Relaxed structures from a DFT study of Rh at the Σ13 (510)[001] symmetric tilt grain boundary in bcc Mo

They can include metastable forms and reference structures, such as a clean host or a free molecule. Learned potentials proposed many of the starting structures, and made any amorphous part.

A periodic cell (125 Mo and 1 Rh atoms), relaxed in r2SCAN with the first 18 atoms held:
126
Lattice="4.7262 8.0329 0 -4.7262 8.0329 0 0 0 26.3832" pbc="T T T"
Mo -3.151 6.823 0
Mo 0 6.823 0
Mo 3.151 6.823 0
Mo -3.151 9.971 0
Mo 0 9.97 0
Mo 3.151 9.97 0
Mo 0 3.778 1.269
Mo -1.575 11.81 1.269
Mo 1.575 11.81 1.269
Mo 0 0.577 1.606
Mo -1.575 8.61 1.606
Mo 1.575 8.61 1.606
Mo 0 0.577 24.777
Mo -1.575 8.61 24.777
Mo 1.575 8.61 24.777
Mo 0 3.778 25.114
Mo -1.575 11.81 25.114
Mo 1.575 11.81 25.114
Mo -1.575 5.63 2.197
Mo 1.576 5.63 2.195
Mo 0 13.663 2.196
Mo -3.151 10.494 2.983
Mo 0 10.493 2.978
Mo 3.15 10.494 2.978
Mo -3.151 7.41 3.459
Mo 0 7.411 3.459
Mo 3.151 7.411 3.459
Mo 0 4.348 4.175
Mo -1.576 12.381 4.174
Mo 1.575 12.381 4.174
Mo 0.001 1.228 4.743
Mo -1.576 9.261 4.743
Mo 1.576 9.262 4.744
Mo -1.576 6.184 5.332
Mo 1.575 6.185 5.333
Mo 0 14.217 5.331
Mo -1.576 3.088 5.996
Mo 1.574 3.09 6.009
Mo -0.001 11.121 5.995
Mo -3.152 8.034 6.6
Mo -0.002 8.035 6.602
Mo 3.15 8.035 6.603
Mo 0.001 4.949 7.21
Mo -1.579 12.983 7.21
Mo 1.574 12.978 7.205
Mo 0 1.855 7.868
Mo -1.579 9.888 7.868
Mo 1.574 9.89 7.869
Mo -1.584 6.816 8.441
Mo 0.006 14.849 8.441
Mo 1.574 6.81 8.457
Mo -1.57 3.689 9.038
Mo -0.01 11.722 9.037
Mo 1.573 3.687 9.053
Mo -3.153 8.664 9.749
Mo 0 8.658 9.744
Mo 3.146 8.659 9.744
Mo -3.154 5.565 10.225
Mo -0.018 5.594 10.215
Mo 3.162 5.596 10.213
Mo -0.006 2.377 11.025
Mo -1.577 10.406 11.023
Mo 1.57 10.441 11.009
Mo -1.579 7.442 11.584
Mo 1.576 7.437 11.573
Mo 0.005 15.476 11.584
Rh 1.574 4.294 11.848
Mo -1.549 4.255 11.931
Mo -0.044 12.29 11.929
Mo -3.15 9.224 13.127
Mo -3.149 6.081 13.192
Mo -0.007 6.108 13.196
Mo 3.161 6.111 13.197
Mo 0.007 9.239 13.165
Mo 3.145 9.241 13.164
Mo 1.581 4.22 14.375
Mo -1.588 4.254 14.466
Mo 0.031 12.286 14.463
Mo 1.579 7.441 14.785
Mo -1.581 7.463 14.793
Mo 0.014 15.496 14.793
Mo 0.012 2.417 15.374
Mo 1.581 10.424 15.381
Mo -1.577 10.452 15.373
Mo 0.02 5.55 16.147
Mo 3.139 5.55 16.145
Mo -3.146 5.576 16.173
Mo 0.004 8.646 16.639
Mo 3.154 8.645 16.64
Mo -3.147 8.653 16.645
Mo 1.579 3.68 17.344
Mo -1.572 3.68 17.359
Mo 0.003 11.713 17.358
Mo -1.571 6.806 17.928
Mo 1.579 6.802 17.923
Mo 0.001 14.838 17.927
Mo 0.003 1.848 18.517
Mo -1.573 9.881 18.517
Mo 1.578 9.88 18.518
Mo 0.003 4.945 19.173
Mo -1.573 12.979 19.172
Mo 1.578 12.978 19.178
Mo -3.148 8.029 19.781
Mo 0.003 8.03 19.781
Mo 3.154 8.03 19.781
Mo -1.572 3.083 20.389
Mo 1.578 3.082 20.387
Mo 0.003 11.116 20.389
Mo -1.571 6.179 21.048
Mo 1.579 6.178 21.048
Mo 0.003 14.212 21.048
Mo 0.002 1.221 21.639
Mo -1.573 9.255 21.639
Mo 1.578 9.254 21.639
Mo 0.002 4.345 22.208
Mo -1.574 12.378 22.208
Mo 1.577 12.378 22.208
Mo -3.149 7.41 22.926
Mo 0.001 7.41 22.925
Mo 3.152 7.41 22.925
Mo -3.149 10.493 23.404
Mo 0.002 10.492 23.404
Mo 3.153 10.491 23.404
Mo -1.575 5.63 24.187
Mo 1.576 5.63 24.187
Mo 0 13.663 24.187

A periodic cell (125 Mo and 1 Rh atoms), relaxed in r2SCAN with the first 18 atoms held:
126
Lattice="4.7262 8.0329 0 -4.7262 8.0329 0 0 0 26.3832" pbc="T T T"
Mo -3.151 6.823 0
Mo 0 6.823 0
Mo 3.151 6.823 0
Mo -3.151 9.971 0
Mo 0 9.97 0
Mo 3.151 9.97 0
Mo 0 3.778 1.269
Mo -1.575 11.81 1.269
Mo 1.575 11.81 1.269
Mo 0 0.577 1.606
Mo -1.575 8.61 1.606
Mo 1.575 8.61 1.606
Mo 0 0.577 24.777
Mo -1.575 8.61 24.777
Mo 1.575 8.61 24.777
Mo 0 3.778 25.114
Mo -1.575 11.81 25.114
Mo 1.575 11.81 25.114
Mo -1.576 5.63 2.195
Mo 1.575 5.63 2.195
Mo -0.001 13.661 2.198
Mo -3.152 10.494 2.98
Mo -0.001 10.492 2.978
Mo 3.15 10.494 2.98
Mo -3.152 7.408 3.453
Mo -0.001 7.407 3.458
Mo 3.15 7.408 3.453
Mo -0.001 4.344 4.176
Mo -1.576 12.378 4.175
Mo 1.575 12.378 4.175
Mo -0.002 1.226 4.749
Mo -1.577 9.255 4.741
Mo 1.574 9.256 4.741
Mo -1.576 6.176 5.334
Mo 1.573 6.177 5.334
Mo -0.001 14.211 5.333
Mo -1.578 3.083 6.002
Mo 1.573 3.084 6.002
Mo -0.003 11.114 5.999
Mo -3.154 8.025 6.583
Mo -0.002 8.033 6.596
Mo 3.149 8.025 6.582
Mo -0.003 4.946 7.209
Mo -1.577 12.977 7.205
Mo 1.572 12.978 7.205
Mo -0.004 1.852 7.871
Mo -1.58 9.883 7.862
Mo 1.573 9.883 7.862
Mo -1.577 6.805 8.443
Mo 1.57 6.805 8.442
Mo -0.003 14.839 8.451
Mo -1.574 3.683 9.049
Mo 1.567 3.683 9.048
Mo -0.004 11.715 9.034
Mo -3.138 8.63 9.676
Mo 3.13 8.629 9.675
Mo -0.004 8.668 9.738
Mo -3.156 5.568 10.226
Mo -0.005 5.612 10.197
Mo 3.145 5.568 10.227
Mo -1.618 10.415 11.001
Mo 1.604 10.415 11
Rh -0.008 2.17 11.149
Mo -1.586 7.468 11.58
Mo 1.585 7.468 11.579
Mo 0 15.542 11.582
Mo -1.524 4.222 11.882
Mo 1.502 4.219 11.884
Mo -0.011 12.274 11.92
Mo -3.154 6.115 13.178
Mo 0.003 6.108 13.173
Mo 3.158 6.117 13.176
Mo 0.002 9.247 13.214
Mo -3.155 9.283 13.33
Mo 3.159 9.286 13.332
Mo -1.59 4.283 14.404
Mo 1.614 4.283 14.403
Mo 0.012 12.312 14.447
Mo -1.566 7.461 14.797
Mo 1.579 7.461 14.798
Mo 0.007 15.501 14.806
Mo 0.009 2.437 15.382
Mo -1.567 10.451 15.386
Mo 1.585 10.451 15.387
Mo 0.007 5.572 16.147
Mo -3.143 5.583 16.16
Mo 3.157 5.582 16.159
Mo -3.145 8.665 16.649
Mo 0.006 8.661 16.645
Mo 3.157 8.664 16.65
Mo -1.569 3.693 17.346
Mo 1.58 3.693 17.346
Mo 0.006 11.725 17.357
Mo -1.57 6.812 17.928
Mo 1.579 6.812 17.927
Mo 0.005 14.849 17.931
Mo 0.004 1.857 18.523
Mo -1.571 9.888 18.521
Mo 1.58 9.889 18.522
Mo 0.004 4.953 19.174
Mo -1.571 12.984 19.176
Mo 1.58 12.984 19.176
Mo -3.146 8.036 19.787
Mo 0.004 8.036 19.783
Mo 3.155 8.037 19.787
Mo -1.57 3.089 20.388
Mo 1.58 3.089 20.388
Mo 0.005 11.121 20.392
Mo -1.571 6.184 21.05
Mo 1.579 6.184 21.05
Mo 0.004 14.218 21.051
Mo 0.004 1.226 21.641
Mo -1.572 9.259 21.64
Mo 1.579 9.258 21.64
Mo 0.003 4.348 22.209
Mo -1.573 12.382 22.209
Mo 1.579 12.382 22.209
Mo -3.148 7.411 22.928
Mo 0.002 7.411 22.926
Mo 3.153 7.411 22.927
Mo -3.148 10.495 23.405
Mo 0.002 10.494 23.406
Mo 3.153 10.495 23.405
Mo -1.574 5.63 24.188
Mo 1.577 5.63 24.188
Mo 0.002 13.664 24.188

A periodic cell (125 Mo and 1 Rh atoms), relaxed in r2SCAN with the first 18 atoms held:
126
Lattice="4.7262 8.0329 0 -4.7262 8.0329 0 0 0 26.3832" pbc="T T T"
Mo -3.151 6.823 0
Mo 0 6.823 0
Mo 3.151 6.823 0
Mo -3.151 9.971 0
Mo 0 9.97 0
Mo 3.151 9.97 0
Mo 0 3.778 1.269
Mo -1.575 11.81 1.269
Mo 1.575 11.81 1.269
Mo 0 0.577 1.606
Mo -1.575 8.61 1.606
Mo 1.575 8.61 1.606
Mo 0 0.577 24.777
Mo -1.575 8.61 24.777
Mo 1.575 8.61 24.777
Mo 0 3.778 25.114
Mo -1.575 11.81 25.114
Mo 1.575 11.81 25.114
Mo -1.575 5.63 2.198
Mo 1.575 5.63 2.198
Mo 0 13.663 2.197
Mo -3.152 10.494 2.98
Mo 0 10.493 2.979
Mo 3.151 10.494 2.98
Mo -3.151 7.409 3.46
Mo 0 7.409 3.458
Mo 3.151 7.409 3.46
Mo -0.001 4.347 4.182
Mo -1.577 12.38 4.174
Mo 1.575 12.38 4.174
Mo -0.001 1.224 4.744
Mo -1.577 9.258 4.745
Mo 1.575 9.258 4.746
Mo -1.576 6.182 5.337
Mo 1.573 6.182 5.337
Mo -0.002 14.216 5.335
Mo -1.577 3.087 5.998
Mo 1.571 3.086 5.999
Mo -0.003 11.121 5.995
Mo -3.152 8.033 6.601
Mo -0.002 8.034 6.604
Mo 3.148 8.033 6.601
Mo -0.003 4.954 7.231
Mo -1.579 12.981 7.208
Mo 1.574 12.981 7.208
Mo -0.004 1.85 7.866
Mo -1.578 9.883 7.867
Mo 1.571 9.883 7.867
Mo -1.576 6.807 8.461
Mo 1.569 6.807 8.461
Mo -0.003 14.837 8.457
Mo -1.58 3.692 9.034
Mo 1.572 3.692 9.034
Mo -0.004 11.722 9.03
Mo -0.004 8.647 9.749
Mo -3.159 8.661 9.732
Mo 3.152 8.662 9.732
Mo -3.151 5.575 10.225
Mo 3.141 5.576 10.224
Mo -0.005 5.583 10.289
Mo -0.007 2.404 11.002
Mo -1.576 10.431 10.995
Mo 1.561 10.431 10.996
Mo -1.603 7.479 11.584
Mo 1.6 7.478 11.581
Mo -0.001 15.491 11.591
Mo -1.6 4.226 11.925
Mo 1.581 4.226 11.922
Mo -0.012 12.288 11.93
Mo -3.136 6.097 13.192
Rh 0.002 6.101 13.192
Mo 3.138 6.096 13.192
Mo -3.154 9.235 13.191
Mo 0 9.173 13.191
Mo 3.155 9.234 13.192
Mo -1.577 4.226 14.462
Mo 1.601 4.226 14.46
Mo 0.013 12.287 14.453
Mo -1.596 7.478 14.802
Mo 1.607 7.479 14.801
Mo 0.006 15.49 14.793
Mo 0.008 2.403 15.381
Mo -1.56 10.431 15.387
Mo 1.577 10.431 15.388
Mo 0.007 5.583 16.095
Mo -3.139 5.574 16.159
Mo 3.153 5.575 16.158
Mo 0.005 8.646 16.634
Mo -3.15 8.66 16.651
Mo 3.161 8.661 16.651
Mo -1.57 3.692 17.35
Mo 1.582 3.692 17.349
Mo 0.006 11.721 17.354
Mo -1.568 6.808 17.923
Mo 1.577 6.808 17.924
Mo 0.005 14.838 17.927
Mo 0.005 1.85 18.517
Mo -1.57 9.883 18.516
Mo 1.579 9.884 18.517
Mo 0.004 4.955 19.152
Mo -1.572 12.981 19.174
Mo 1.581 12.981 19.175
Mo -3.145 8.033 19.782
Mo 0.005 8.034 19.78
Mo 3.155 8.033 19.783
Mo -1.569 3.086 20.386
Mo 1.578 3.086 20.386
Mo 0.005 11.121 20.389
Mo -1.571 6.181 21.047
Mo 1.579 6.181 21.047
Mo 0.004 14.216 21.048
Mo 0.003 1.223 21.639
Mo -1.573 9.257 21.637
Mo 1.579 9.256 21.637
Mo 0.003 4.348 22.201
Mo -1.572 12.38 22.209
Mo 1.579 12.38 22.209
Mo -3.148 7.411 22.924
Mo 0.003 7.41 22.926
Mo 3.153 7.411 22.924
Mo -3.149 10.494 23.403
Mo 0.002 10.494 23.404
Mo 3.154 10.495 23.403
Mo -1.573 5.63 24.186
Mo 1.577 5.63 24.185
Mo 0.002 13.664 24.186

A periodic cell (126 Mo and 1 Rh atoms), relaxed in r2SCAN with the first 18 atoms held:
127
Lattice="4.7262 8.0329 0 -4.7262 8.0329 0 0 0 26.3832" pbc="T T T"
Mo -3.151 6.823 0
Mo 0 6.823 0
Mo 3.151 6.823 0
Mo -3.151 9.971 0
Mo 0 9.97 0
Mo 3.151 9.97 0
Mo 0 3.778 1.269
Mo -1.575 11.81 1.269
Mo 1.575 11.81 1.269
Mo 0 0.577 1.606
Mo -1.575 8.61 1.606
Mo 1.575 8.61 1.606
Mo 0 0.577 24.777
Mo -1.575 8.61 24.777
Mo 1.575 8.61 24.777
Mo 0 3.778 25.114
Mo -1.575 11.81 25.114
Mo 1.575 11.81 25.114
Mo -1.576 5.632 2.174
Mo 1.574 5.633 2.174
Mo -0.001 13.663 2.177
Mo -3.151 10.492 2.962
Mo -0.001 10.493 2.966
Mo 3.15 10.493 2.962
Mo -3.15 7.409 3.434
Mo 0 7.41 3.435
Mo 3.149 7.409 3.435
Mo -0.002 4.352 4.149
Mo -1.577 12.382 4.146
Mo 1.574 12.382 4.147
Mo -0.001 1.222 4.708
Mo -1.576 9.259 4.718
Mo 1.573 9.259 4.718
Mo -1.578 6.186 5.301
Mo 1.574 6.186 5.3
Mo -0.002 14.217 5.304
Mo -1.58 3.09 5.952
Mo 1.575 3.09 5.952
Mo -0.002 11.125 5.963
Mo -3.15 8.038 6.56
Mo -0.002 8.04 6.564
Mo 3.146 8.039 6.561
Mo -0.003 4.961 7.168
Mo -1.577 12.989 7.161
Mo 1.572 12.988 7.162
Mo -0.004 1.849 7.778
Mo -1.577 9.888 7.822
Mo 1.569 9.889 7.822
Mo -1.577 6.819 8.411
Mo 1.57 6.819 8.411
Mo -0.003 14.847 8.408
Mo -1.582 3.699 8.955
Mo 1.575 3.699 8.954
Mo -0.004 11.725 8.988
Mo -3.144 8.661 9.687
Mo -0.004 8.652 9.707
Mo 3.137 8.661 9.689
Mo -3.174 5.602 10.164
Mo -0.005 5.584 10.192
Mo 3.167 5.602 10.163
Mo -0.005 2.395 10.761
Mo -1.571 10.435 10.946
Mo 1.56 10.436 10.946
Mo -1.568 7.446 11.574
Mo 1.564 7.446 11.573
Mo -0.002 15.496 11.562
Mo -1.701 4.336 11.818
Mo 1.687 4.338 11.815
Mo -0.009 12.282 11.913
Rh -0.004 3.088 13.193
Mo -3.173 6.086 13.193
Mo -0.002 6.053 13.193
Mo 3.171 6.084 13.193
Mo -3.078 9.156 13.2
Mo 3.068 9.156 13.195
Mo -0.004 9.255 13.192
Mo 0.005 12.283 14.473
Mo -1.691 4.34 14.572
Mo 1.695 4.337 14.567
Mo -1.564 7.447 14.813
Mo 1.567 7.446 14.812
Mo 0.001 15.498 14.824
Mo -1.564 10.437 15.437
Mo 1.568 10.436 15.439
Mo 0.002 2.397 15.625
Mo -3.17 5.604 16.223
Mo 0.002 5.586 16.194
Mo 3.172 5.603 16.222
Mo -3.139 8.662 16.698
Mo 0.001 8.653 16.678
Mo 3.142 8.662 16.697
Mo -1.577 3.701 17.433
Mo 1.58 3.701 17.431
Mo 0.001 11.726 17.398
Mo -1.573 6.823 17.976
Mo 1.575 6.822 17.975
Mo 0.001 14.85 17.978
Mo 0.001 1.851 18.607
Mo -1.572 9.891 18.563
Mo 1.574 9.891 18.563
Mo 0.001 4.964 19.217
Mo -1.573 12.991 19.223
Mo 1.575 12.991 19.223
Mo -3.147 8.041 19.825
Mo 0.001 8.042 19.822
Mo 3.15 8.04 19.825
Mo -1.576 3.092 20.434
Mo 1.58 3.092 20.433
Mo 0.002 11.127 20.423
Mo -1.574 6.187 21.085
Mo 1.577 6.187 21.085
Mo 0.001 14.218 21.081
Mo 0.001 1.222 21.676
Mo -1.573 9.259 21.666
Mo 1.575 9.26 21.666
Mo 0.001 4.353 22.235
Mo -1.574 12.383 22.238
Mo 1.576 12.384 22.238
Mo -3.148 7.411 22.951
Mo 0.002 7.412 22.95
Mo 3.151 7.411 22.95
Mo -3.149 10.494 23.422
Mo 0.001 10.494 23.418
Mo 3.152 10.494 23.422
Mo -1.574 5.633 24.21
Mo 1.575 5.633 24.211
Mo 0.001 13.665 24.208

A periodic cell (125 Mo and 1 Rh atoms), relaxed in r2SCAN with the first 18 atoms held:
126
Lattice="4.7262 8.0329 0 -4.7262 8.0329 0 0 0 26.3832" pbc="T T T"
Mo -3.151 6.823 0
Mo 0 6.823 0
Mo 3.151 6.823 0
Mo -3.151 9.971 0
Mo 0 9.97 0
Mo 3.151 9.97 0
Mo 0 3.778 1.269
Mo -1.575 11.81 1.269
Mo 1.575 11.81 1.269
Mo 0 0.577 1.606
Mo -1.575 8.61 1.606
Mo 1.575 8.61 1.606
Mo 0 0.577 24.777
Mo -1.575 8.61 24.777
Mo 1.575 8.61 24.777
Mo 0 3.778 25.114
Mo -1.575 11.81 25.114
Mo 1.575 11.81 25.114
Mo -1.576 5.63 2.191
Mo 1.575 5.63 2.191
Mo 0 13.662 2.192
Mo -3.151 10.491 2.975
Mo -0.001 10.49 2.976
Mo 3.15 10.491 2.976
Mo -3.151 7.408 3.453
Mo 0 7.408 3.454
Mo 3.15 7.408 3.454
Mo -0.001 4.346 4.169
Mo -1.576 12.378 4.169
Mo 1.574 12.378 4.17
Mo -0.002 1.222 4.737
Mo -1.576 9.254 4.738
Mo 1.575 9.255 4.74
Mo -1.577 6.178 5.328
Mo 1.574 6.18 5.328
Mo -0.003 14.212 5.329
Mo -1.579 3.084 5.989
Mo 1.573 3.084 5.986
Mo -0.003 11.116 5.988
Mo -3.153 8.029 6.591
Mo -0.002 8.029 6.593
Mo 3.147 8.03 6.593
Mo -0.002 4.946 7.201
Mo -1.579 12.979 7.201
Mo 1.572 12.977 7.201
Mo -0.007 1.853 7.852
Mo -1.577 9.886 7.853
Mo 1.571 9.882 7.861
Mo -1.578 6.807 8.447
Mo -0.005 14.84 8.448
Mo 1.571 6.806 8.451
Mo -1.586 3.691 9.018
Mo 1.57 3.682 9.022
Mo 0.001 11.723 9.017
Mo -3.155 8.643 9.705
Mo -0.003 8.655 9.732
Mo 3.145 8.656 9.732
Mo -3.157 5.574 10.217
Mo -0.003 5.56 10.217
Mo 3.141 5.56 10.217
Mo -0.004 2.387 10.974
Mo -1.59 10.419 10.976
Mo 1.568 10.437 10.991
Mo -1.576 7.468 11.576
Mo 1.575 7.46 11.591
Mo -0.001 15.502 11.578
Mo 1.562 4.249 11.937
Mo -1.582 4.251 11.927
Mo -0.018 12.282 11.924
Mo -3.15 6.139 13.193
Mo -0.001 6.106 13.193
Mo 3.156 6.105 13.192
Mo -0.067 9.259 13.19
Mo 3.217 9.257 13.193
Rh -3.139 9.533 13.19
Mo 1.589 4.249 14.449
Mo -1.556 4.25 14.46
Mo 0.007 12.282 14.459
Mo -1.57 7.469 14.807
Mo 1.582 7.46 14.792
Mo 0.005 15.502 14.807
Mo 0.016 2.387 15.409
Mo -1.572 10.418 15.408
Mo 1.585 10.437 15.393
Mo -3.143 5.572 16.166
Mo 0.011 5.56 16.167
Mo 3.155 5.56 16.167
Mo -3.146 8.641 16.679
Mo 0.007 8.654 16.651
Mo 3.155 8.655 16.651
Mo -1.575 3.69 17.367
Mo 1.581 3.682 17.363
Mo 0.011 11.723 17.368
Mo -1.569 6.808 17.937
Mo 1.58 6.807 17.933
Mo 0.004 14.841 17.937
Mo 0.002 1.854 18.531
Mo -1.568 9.886 18.531
Mo 1.58 9.882 18.522
Mo 0.005 4.946 19.182
Mo -1.572 12.979 19.182
Mo 1.579 12.978 19.182
Mo -3.146 8.029 19.793
Mo 0.005 8.029 19.791
Mo 3.154 8.03 19.791
Mo -1.571 3.083 20.396
Mo 1.58 3.084 20.398
Mo 0.005 11.116 20.396
Mo -1.571 6.178 21.055
Mo 1.58 6.179 21.056
Mo 0.004 14.211 21.056
Mo 0.003 1.221 21.645
Mo -1.571 9.253 21.645
Mo 1.579 9.254 21.643
Mo 0.004 4.346 22.214
Mo -1.572 12.378 22.214
Mo 1.579 12.378 22.213
Mo -3.148 7.408 22.931
Mo 0.003 7.409 22.93
Mo 3.153 7.409 22.93
Mo -3.148 10.492 23.409
Mo 0.003 10.491 23.407
Mo 3.154 10.492 23.407
Mo -1.574 5.63 24.193
Mo 1.577 5.63 24.194
Mo 0.002 13.663 24.193

A periodic cell (125 Mo and 1 Rh atoms), relaxed in r2SCAN with the first 18 atoms held:
126
Lattice="4.7262 8.0329 0 -4.7262 8.0329 0 0 0 26.3832" pbc="T T T"
Mo -3.151 6.823 0
Mo 0 6.823 0
Mo 3.151 6.823 0
Mo -3.151 9.971 0
Mo 0 9.97 0
Mo 3.151 9.97 0
Mo 0 3.778 1.269
Mo -1.575 11.81 1.269
Mo 1.575 11.81 1.269
Mo 0 0.577 1.606
Mo -1.575 8.61 1.606
Mo 1.575 8.61 1.606
Mo 0 0.577 24.777
Mo -1.575 8.61 24.777
Mo 1.575 8.61 24.777
Mo 0 3.778 25.114
Mo -1.575 11.81 25.114
Mo 1.575 11.81 25.114
Mo -1.575 5.63 2.196
Mo 1.574 5.631 2.195
Mo -0.001 13.665 2.196
Mo -3.155 10.498 2.981
Mo -0.001 10.497 2.979
Mo 3.152 10.498 2.981
Mo -3.15 7.412 3.455
Mo 0 7.413 3.455
Mo 3.15 7.412 3.454
Mo -0.001 4.353 4.196
Mo -1.578 12.382 4.175
Mo 1.576 12.381 4.174
Mo -0.001 1.231 4.747
Mo -1.577 9.262 4.742
Mo 1.575 9.262 4.742
Mo -1.575 6.185 5.33
Mo 1.573 6.185 5.33
Mo -0.001 14.217 5.335
Mo -1.576 3.097 6.008
Mo 1.571 3.098 6.009
Mo -0.003 11.124 5.998
Mo -3.16 8.045 6.587
Mo -0.002 8.035 6.601
Mo 3.155 8.045 6.587
Mo -1.58 12.988 7.207
Mo 1.575 12.989 7.207
Mo -0.002 4.97 7.267
Mo -0.004 1.859 7.881
Mo -1.576 9.891 7.861
Mo 1.568 9.89 7.86
Mo -1.613 6.836 8.412
Mo 1.604 6.835 8.413
Mo -0.004 14.837 8.453
Mo -0.004 11.717 9.032
Mo -1.573 3.687 9.053
Mo 1.565 3.686 9.053
Mo -3.15 8.641 9.721
Mo -0.004 8.63 9.732
Mo 3.142 8.641 9.721
Mo -3.131 5.584 10.209
Mo 3.12 5.583 10.21
Rh -0.007 5.752 10.223
Mo -0.007 2.32 11.013
Mo -1.578 10.421 11
Mo 1.565 10.42 11
Mo -1.603 7.501 11.621
Mo 1.6 7.498 11.619
Mo 0 15.468 11.585
Mo -1.547 4.203 11.867
Mo 1.53 4.201 11.865
Mo -0.01 12.263 11.916
Mo 0.001 6.068 13.117
Mo -3.143 6.072 13.172
Mo 3.146 6.073 13.171
Mo -3.16 9.231 13.248
Mo 0.001 9.222 13.224
Mo 3.16 9.231 13.248
Mo -1.576 4.228 14.4
Mo 1.596 4.228 14.398
Mo 0.01 12.275 14.446
Mo -1.566 7.423 14.789
Mo 1.577 7.423 14.789
Mo 0.006 15.465 14.795
Mo 0.007 2.392 15.369
Mo -1.567 10.419 15.384
Mo 1.581 10.419 15.384
Mo -3.141 5.551 16.149
Mo 0.006 5.55 16.126
Mo 3.152 5.551 16.148
Mo -3.146 8.637 16.637
Mo 0.004 8.636 16.635
Mo 3.155 8.636 16.638
Mo -1.57 3.671 17.341
Mo 1.579 3.671 17.341
Mo 0.005 11.704 17.353
Mo -1.57 6.792 17.92
Mo 1.577 6.792 17.919
Mo 0.004 14.826 17.921
Mo 0.003 1.837 18.512
Mo -1.573 9.87 18.515
Mo 1.579 9.87 18.515
Mo 0.003 4.935 19.162
Mo -1.573 12.968 19.169
Mo 1.579 12.967 19.169
Mo -3.147 8.02 19.778
Mo 0.004 8.02 19.777
Mo 3.154 8.02 19.778
Mo -1.571 3.075 20.384
Mo 1.579 3.074 20.383
Mo 0.004 11.107 20.386
Mo -1.571 6.171 21.045
Mo 1.578 6.172 21.044
Mo 0.004 14.205 21.045
Mo 0.003 1.215 21.636
Mo -1.573 9.248 21.637
Mo 1.579 9.248 21.637
Mo 0.003 4.339 22.204
Mo -1.574 12.372 22.205
Mo 1.578 12.373 22.206
Mo -3.149 7.405 22.924
Mo 0.002 7.405 22.923
Mo 3.153 7.405 22.923
Mo -3.149 10.489 23.403
Mo 0.002 10.489 23.403
Mo 3.153 10.489 23.403
Mo -1.574 5.627 24.183
Mo 1.576 5.627 24.183
Mo 0.001 13.661 24.183

A slab (126 Mo and 1 Rh atoms), relaxed in r2SCAN with the first 18 atoms held:
127
Lattice="4.7262 8.0329 0 -4.7262 8.0329 0 0 0 38.15" pbc="T T F"
Mo -0.001 0.581 16.855
Mo -1.576 8.614 16.855
Mo 1.574 8.614 16.855
Mo -0.001 3.778 17.191
Mo -1.576 11.811 17.191
Mo 1.574 11.811 17.191
Mo -3.152 6.834 18.464
Mo -0.001 6.834 18.464
Mo 3.15 6.834 18.464
Mo -3.152 9.975 18.459
Mo -0.001 9.975 18.459
Mo 3.15 9.975 18.459
Mo -0.001 3.777 19.731
Mo -1.576 11.81 19.731
Mo 1.574 11.81 19.731
Mo -0.001 0.579 20.065
Mo -1.576 8.612 20.065
Mo 1.574 8.612 20.065
Mo -1.576 4.217 6.505
Mo 1.574 4.218 6.506
Mo -0.001 12.25 6.505
Mo -1.576 7.395 7.108
Mo 1.575 7.392 7.108
Mo -0.002 15.428 7.108
Mo -0.001 2.526 7.527
Mo -1.577 10.559 7.527
Mo 1.574 10.559 7.527
Mo -3.152 5.577 8.118
Mo -0.001 5.577 8.119
Mo 3.15 5.577 8.119
Mo -3.152 8.632 8.734
Mo -0.001 8.632 8.734
Mo 3.15 8.632 8.734
Mo -1.577 3.689 9.407
Mo 1.574 3.689 9.407
Mo -0.001 11.722 9.407
Mo -1.577 6.793 10.054
Mo 1.574 6.793 10.054
Mo -0.001 14.826 10.054
Mo -0.001 1.839 10.616
Mo -1.577 9.872 10.616
Mo 1.574 9.872 10.616
Mo -0.001 4.946 11.226
Mo -1.577 12.979 11.226
Mo 1.574 12.979 11.226
Mo -3.152 8.027 11.87
Mo -0.001 8.027 11.87
Mo 3.15 8.027 11.87
Mo -1.577 3.086 12.464
Mo 1.574 3.087 12.464
Mo -0.001 11.12 12.464
Mo -1.576 6.179 13.14
Mo 1.574 6.179 13.14
Mo -0.001 14.212 13.14
Mo -0.001 1.227 13.719
Mo -1.577 9.26 13.719
Mo 1.574 9.26 13.719
Mo -0.001 4.348 14.279
Mo -1.577 12.382 14.28
Mo 1.574 12.382 14.28
Mo -3.152 7.411 15.007
Mo -0.001 7.411 15.007
Mo 3.15 7.411 15.007
Mo -3.152 10.495 15.478
Mo -0.001 10.495 15.478
Mo 3.15 10.495 15.478
Mo -1.576 5.631 16.268
Mo 1.574 5.631 16.269
Mo -0.001 13.665 16.269
Mo -1.576 5.629 20.655
Mo 1.574 5.629 20.655
Mo -0.001 13.663 20.659
Mo -3.152 10.497 21.436
Mo -0.001 10.495 21.437
Mo 3.15 10.497 21.436
Mo -3.152 7.41 21.91
Mo -0.001 7.409 21.909
Mo 3.149 7.41 21.91
Mo -0.001 4.347 22.643
Mo -1.577 12.38 22.638
Mo 1.575 12.38 22.638
Mo -0.001 1.224 23.199
Mo -1.577 9.258 23.199
Mo 1.575 9.258 23.199
Mo -1.577 6.181 23.791
Mo 1.574 6.181 23.791
Mo -0.001 14.214 23.799
Mo -1.576 3.094 24.465
Mo 1.574 3.094 24.464
Mo -0.001 11.126 24.463
Mo -3.152 8.029 25.04
Mo -0.001 8.027 25.035
Mo 3.149 8.028 25.04
Mo -0.001 4.945 25.69
Mo -1.576 12.978 25.672
Mo 1.573 12.978 25.672
Mo -0.002 1.852 26.298
Mo -1.577 9.885 26.3
Mo 1.573 9.885 26.3
Mo -1.575 6.793 26.905
Mo 1.572 6.793 26.905
Mo -0.002 14.828 26.911
Mo -0.002 11.731 27.535
Mo -1.585 3.7 27.558
Mo 1.582 3.7 27.558
Mo -0.002 8.645 28.105
Mo -3.151 8.655 28.123
Mo 3.148 8.655 28.123
Mo -3.157 5.55 28.727
Mo 3.153 5.55 28.727
Mo -0.002 5.551 28.762
Mo -0.002 2.453 29.397
Mo -1.571 10.484 29.433
Mo 1.568 10.484 29.434
Mo -1.562 7.417 30.028
Mo 1.559 7.417 30.029
Mo -0.002 15.479 30.013
Mo -0.002 12.439 30.597
Mo -1.626 4.392 30.663
Mo 1.623 4.391 30.663
Mo -3.171 9.207 31.116
Mo -0.003 9.215 31.054
Mo 3.167 9.209 31.115
Mo -0.002 6.034 31.68
Mo -3.145 6.122 31.653
Mo 3.142 6.12 31.653
Rh -0.001 3.051 32.112
